Calculated properties

Formula  Space group  Method  Remark  Result
BaMgSi  P4/nmm  DFT (r2SCAN)  -  E_form -0.48 eV/atom
Pb2Sn3HgSe6  Cm  vdW-DF-cx  doubtful  effective mass of electrons 0.20 mₑ